tungsten silicide (I4/mmm, tetragonal), C_i diffusion by RPBE on rescaled r2SCAN geometries (remark: not checked against measurements) -> migration energy for three-dimensional diffusion excluding zero-point energy 1.12 eV, ZPE-corrected 3D migration barrier (ZPE from r2SCAN) 1.06 eV
dinickel silicide (Pnma, orthorhombic), He_i diffusion by RPBE on rescaled r2SCAN geometries (remark: not checked against measurements; an unconverged hop may be higher) -> migration energy for three-dimensional diffusion excluding zero-point energy 0.68 eV, ZPE-corrected 3D migration barrier (ZPE from r2SCAN) 0.63 eV
rhenium (P63/mmc, hexagonal), C_i diffusion by PBEsol on rescaled r2SCAN geometries (remark: the same calculation in r2SCAN missed its lab check on diffusivities) -> migration energy for three-dimensional diffusion excluding zero-point energy 2.92 eV, ZPE-corrected 3D migration barrier (ZPE from r2SCAN) 2.88 eV
Nb2N (P-31m), C migration by the interstitial mechanism, at rest C takes a site of N and pushes that atom out by PBEsol on rescaled r2SCAN geometries (remark: not checked against measurements; the lowest interstitial has a host atom off its site, which may take a high barrier to reach; in the undisturbed crystal it would dissolve less, bind to vacancies more strongly and perhaps move faster; reaching this path from the most stable site may cost more) -> migration energy for three-dimensional diffusion excluding zero-point energy 3.51 eV, ZPE-corrected 3D migration barrier (ZPE from r2SCAN) 3.46 eV
Nb4N3 (I4/mmm, tetragonal), F_i diffusion, in its equilibrium configuration F kicks out a host N atom and occupies its site by PBEsol on rescaled r2SCAN geometries (remark: not checked against measurements; the lowest interstitial has a host atom off its site, which may take a high barrier to reach) -> migration energy for three-dimensional diffusion excluding zero-point energy 3.22 eV, ZPE-corrected 3D migration barrier (ZPE from r2SCAN) 3.24 eV
cobalt disilicide (Fm-3m, cubic), B_i diffusion, in its equilibrium configuration B kicks out a host Co atom and occupies its site by r2SCAN (remark: not checked against measurements; the lowest interstitial has a host atom off its site, which may take a high barrier to reach; in the undisturbed crystal it would dissolve less, bind to vacancies much more strongly and perhaps move faster; reaching this path from the most stable site may cost more) -> migration energy for three-dimensional diffusion excluding zero-point energy 2.45 eV, migration energy for three-dimensional diffusion including zero-point energy 2.46 eV
titanium(IV) carbide (Fm-3m, cubic), F_i diffusion, in its equilibrium configuration F kicks out a host C atom and occupies its site by r2SCAN (remark: not checked against measurements; a lower path may have been missed) -> migration energy for three-dimensional diffusion excluding zero-point energy 4.69 eV, migration energy for three-dimensional diffusion including zero-point energy 4.70 eV